C12H28NiP2Se4 (P21/c), at 4.5 GPa by r²SCAN-L -> calculated energy gap 1.14 eV
URuGa5 (P4/mmm) by PBEsol+SOC (remark: not the ground state; doubtful) -> maximum site-projected spin moment 0.853 μB